First-principles data

r2SCAN ΔSCF on r2SCAN+rVV10 geometries run on fluorinated rutile TiO2(110), with 5.2 terminal F and 5.2 bridging F per nm², surface Ti atom (bonded to F and 5 O; 1.8 Å below the surface's top heavy atom; one of 6 alike) (remark: its lab check passed, but had no case like this; one of several forms of this termination; the surface is metastable, as it has a lower form; less sure for a transition metal in a compound) finished: core-level Ti 2p3/2 binding-energy shift (relative to the substrate's own line) = 0.32 eV, initial-state part of the Ti 2p3/2 shift (relative to the substrate's own line) = -0.05 eV, final-state (screening) part of the Ti 2p3/2 shift (relative to the substrate's own line) = 0.37 eV
PBEsol ΔSCF on r2SCAN+rVV10 geometries run on clean C54 TiSi2(001) surface, surface Ti atom (bonded to 8 Si, and to F of the adsorbate; 2.1 Å below the adsorbate-free surface's top heavy atom) beside intact adsorbed MoF6, coverage 0.64 per nm² (remark: its lab check passed, but had no case like this; the thin slab distorts; the surface is metastable, as it has a lower form; partly dissociated, with a bond stretched by over 18%; at best metastable, as a reacted form is lower; a bond of the surface opens) finished: core-level Ti 2p3/2 binding-energy shift (relative to the substrate's own line) = 0.57 eV
PBEsol ΔSCF on r2SCAN+rVV10 geometries run on bare (100) face of TiN, surface Ti atom (bonded to 5 N, and to O of the adsorbate; 0.1 Å below the adsorbate-free surface's top heavy atom; one of 3 alike) beside intact adsorbed tricarbonyl(1,3-cyclohexadiene)ruthenium, coverage 0.86 per nm² (remark: its lab check passed, but had no case like this) finished: core-level Ti 2p3/2 binding-energy shift (relative to the substrate's own line) = 0.14 eV